adsorbate-free Ir (111) facet, surface Ir atom (bonded to 9 Ir, and to Al of the adsorbate; level with the adsorbate-free surface's top heavy atom) beside intact adsorbed Al(NMe2)3, coverage 0.98 per nm² | PBEsol ΔSCF on r2SCAN+rVV10 geometries (remark: its lab check passed, but had no case like this) | core-level Ir 4f7/2 binding energy (from the Fermi level, calibrated to one measured line): 60.30 eV | core-level Ir 4f7/2 binding-energy shift (relative to the substrate's own line): -0.51 eV